First-principles data

[DFT-r2SCAN] Ta2Al3(100) (Fdd2), film thickness 9.1 Å: mean density of states in a window of roughly ±0.2 eV centred on E_F = 0.363 states/eV per atom